r²SCAN+SOC gives Bi<sub>Se</sub> (next to 1 Au and 3 Ni) in AuNi<sub>5</sub>Se<sub>8</sub> in I-4m2 (on 1 of 16 sublattice sites) a DOS within ~0.4 eV of E<sub>F</sub> of 0.580 states/eV per atom.

HSE12 predicts that a 2D sheet of In<sub>2</sub>Te<sub>5</sub>(II) in C2/c (N = 2 layers) has an electron affinity of 3.9 eV.

r²SCAN+rVV10 gives La<sub>2</sub>Ni<sub>3</sub>AlGe<sub>4</sub> in P-4m2 a ΔH<sub>f</sub> of -0.7 eV per atom.

r²SCAN predicts that neutral H<sub>i</sub> in Pd<sub>4</sub>AuAl in C2/m (supercell of 36 atoms) has a largest displacement of a host atom of 0.088 Å.

HSE gives Au<sub>13</sub>Cu<sub>2</sub> in P-1 (remark: doubtful) a DOS within ~0.4 eV of E<sub>F</sub> of 0.210 states/eV per atom.

mBEEF gives neutral B<sub>i</sub> in Ti<sub>4</sub>BTe<sub>2</sub> in I4/m (28-atom cell, chemical potentials of the pure elements) (remark: doubtful: it includes the strain energy of another functional's geometry) a formation energy E<sub>f</sub> of 0.1 eV.

r²SCAN+rVV10 gives the (10-10) surface of NiCu<sub>2</sub>Zn<sub>3</sub> in P-3m1 (10.6 Å thick) (remark: doubtful) a DOS within ~0.2 eV of E<sub>F</sub> of 0.363 states/eV per atom.

WC gives In substituting for Tl in Tl2Pt2O7 in Fd-3m (1 in 8) a theoretical largest energy gap near the Fermi level of 0.910 eV and a theoretical HOMO-LUMO gap of 0.910 eV.

HSE predicts that a neutral Zn vacancy (site 1 of 3) in Zn3Al2O6 in R3m (44-atom cell, from the pure elements) (remark: doubtful: it includes the strain energy of another functional's geometry) has a formation energy E<sub>f</sub> of 6.6 eV.

r²SCAN predicts that InGa<sub>7</sub>P<sub>2</sub>As<sub>6</sub> in Cmm2 has a cell parameter a of 8.010 Å, a lattice constant b of 8.012 Å and a c of 11.35 Å.

WC predicts that Ti<sub>2</sub>Cu<sub>3</sub>Al in P6<sub>3</sub>/mmc has a DOS within ~0.4 eV of E<sub>F</sub> of 0.864 states/eV per atom, a spin polarization around the Fermi energy of 22.18 % and a maximum spin magnetic moment on a single atom of 1.145 μB.

r²SCAN+D3(BJ) predicts that AlB<sub>3</sub>N<sub>2</sub>P<sub>2</sub> in Cm has an average volume per atom of 12 Å^3/atom.